| formula | space group | system | method | remark | result |
|---|---|---|---|---|---|
| Sc4Pt2NiZn | R-3m, no. 166 | Zr incorporated on the Sc sublattice (Zr_{Sc}) (14-fold site), site fraction 1/16 | PBEsol | - | density of states within about 0.4 eV of the Fermi energy 0.721 states/eV per atom |
| EuHBr(100) slab | P4/nmm, no. 129 | 8.1 Å thick film | r2SCAN | - | electron affinity (EA) 1.72 eV |
| TiNi4Cu3 | Fmmm, no. 69 | Ta incorporated on the Ti sublattice (Ta_{Ti}), site fraction 1/4 | r2SCAN | - | ΔE_sub 0.46 eV |
| ZrGeO4 | P4/nbm, no. 125 | - | SCAN | doubtful: it includes the strain energy of another functional's geometry | mixing energy relative to GeO2 and ZrO2 in the Pbcn structure -6.135 meV atom⁻¹ |
| Ti6GaC(11-20) slab | R-3, no. 148 | 7.7 Å thick film | HISS | - | density of states within about 0.2 eV of the Fermi energy 0.665 states/eV per atom |
| RhCo3 | P63/mmc, no. 194 | neutral interstitial C (C_{i}), cell size N_atoms = 24 | PBEsol | doubtful | net spin magnetic moment per cell 31.84 μB |
| Ta6FeGa2 | P-62m, no. 189 | - | r2SCAN | - | density of states within about 0.4 eV of the Fermi energy 0.566 states/eV per atom |
| PdNiAuIn2(11-20) slab | P3m1, no. 156 | 4.3 Å thick film | vdW-DF-C09 | doubtful | density of states within about 0.2 eV of the Fermi energy 0.611 states/eV per atom |
| Fr2GeP2 | Ibam, no. 72 | neutral Ge interstitial (Ge_{i}), 30-atom supercell, referenced to the pure elements | PET-MAD-S 1.6 (machine-learned potential) | - | formation enthalpy 1.53 eV |
| In3Ga2As2Sb3(100) slab | I-4m2, no. 119 | 8.7 Å thick film | r²SCAN+rVV10 | - | theoretical minimum vertical band gap 0.571 eV |
| Sc8P3S4O | R-3m, no. 166 | I incorporated on the S sublattice (I_{S}) (site 1 of 2), site fraction 1/8 | r²SCAN+SOC | - | density of states within about 0.4 eV of the Fermi energy 0.426 states/eV per atom |
| Au4Si | C2221, no. 20 | Ge incorporated on the Si sublattice (Ge_{Si}), site fraction 1/6 | r²SCAN+SOC | doubtful: it includes the strain energy of another functional's geometry | ΔE_sub 0.48 eV |